Formula & Space group & Case & Theory & Root-mean-square displacement of Al along one axis at 298 K by r2SCAN [Å] \\
\hline
purple plague (AuAl$_2$) & Fm-3m & element: Al & r²SCAN, harmonic & 0.085 \\